Simulation summary

1. As12 Ir2 La1 Mn2 (C2/m): DFT (PBEsol) density of electronic states g(E) within roughly 0.4 eV on either side of the Fermi level 0.277 states/eV per atom, spin polarization P close to the Fermi level -67.82 %, maximum local spin moment 0.663 μB
2. Ti2TaNiPd2Ge3 (Amm2): DFT (PBE) density of electronic states g(E) within roughly 0.4 eV on either side of the Fermi level 0.649 states/eV per atom, enthalpy of mixing ΔH_mix from the Amm2 end members Ti2TaPd3Ge3 and Ti2TaNi3Ge3 2.597 meV per atom
3. LuReNiAl (F-43m), neutral Lu-on-Re antisite, 32-atom cell: DFT (PBE) density of electronic states g(E) within roughly 0.4 eV on either side of the Fermi level 0.679 states/eV per atom
4. Al3 C4 Si2 Ti3 (P3m1), neutral silicon monovacancy (site 2 of 2), 48-atom simulation cell: DFT (PBE) density of electronic states g(E) within roughly 0.4 eV on either side of the Fermi level 0.259 states/eV per atom
5. Al8 Co1 Cu1 Rh2 (Cmmm): SCAN density of electronic states g(E) within roughly 0.4 eV on either side of the Fermi level 0.383 states/eV per atom
6. Ni1 Pd1 Pt2 Si4 (Pm), substitutional gold impurity at the platinum site (next to 2 Pd, 2 Pt and 6 Si), with 25% gold: DFT (r2SCAN) density of electronic states g(E) within roughly 0.4 eV on either side of the Fermi level 0.283 states/eV per atom
7. Hf2 N6 Nb3 Ti1 (P3m1), substitutional oxygen impurity at the nitrogen site (site 6 of 6), with 16.7% oxygen: DFT (LDA) density of electronic states g(E) within roughly 0.4 eV on either side of the Fermi level 0.360 states/eV per atom
8. Ge1 Mo1 Si1 (I4mm), neutral molybdenum monovacancy, 27-atom simulation cell: vdW-DF-C09 density of electronic states g(E) within roughly 0.4 eV on either side of the Fermi level 0.177 states/eV per atom
9. Ni1 Si4 Ti3 (Pm), substitutional germanium impurity at the silicon site (10-fold site), with 25% germanium: DFT (LDA) density of electronic states g(E) within roughly 0.4 eV on either side of the Fermi level 0.515 states/eV per atom
10. Au1 Li3 (Fm-3m), neutral gold monovacancy, 32-atom simulation cell: DFT (LDA) density of electronic states g(E) within roughly 0.4 eV on either side of the Fermi level 0.349 states/eV per atom
11. Ni1 Pt1 Te2 (R3m), biaxially strained by +1.5% in the (0001) plane: DFT (PBE) density of electronic states g(E) within roughly 0.4 eV on either side of the Fermi level 0.531 states/eV per atom
12. TaW2MoS8 (Pmm2): optB86b-vdW density of electronic states g(E) within roughly 0.4 eV on either side of the Fermi level 0.214 states/eV per atom